Calculated properties

With r2SCAN meta-GGA, we obtain for Pmc21 MgZnO₂ doped with 1.3×10^21 cm^-3 Sb on Zn sites (6.25% substitution) (ordered alloy host, neutral periodic dopants, undoped r2SCAN lattice kept, Wyckoff site symmetry m, no SOC) (remark: the same calculation in HSE06 missed its lab check; another form is close in energy, and other methods may prefer it) an optical effective mass along a (undoped host with as many electrons in rigid bands) of 0.496 m_e, an optical effective mass along b (undoped host with as many electrons in rigid bands) of 0.516 m_e and an optical effective mass along c (undoped host with as many electrons in rigid bands) of 0.505 m_e.